First-principles data

Within HSE06, lithium oxide (space group Fm-3m, #225) is found to have a calculated largest energy gap near the Fermi level of 6.660 eV and a calculated ε(lowest unoccupied) − ε(highest occupied) of 6.660 eV. As measured, Li2O (Fm-3m) has a band gap of 8.0 eV (single crystal).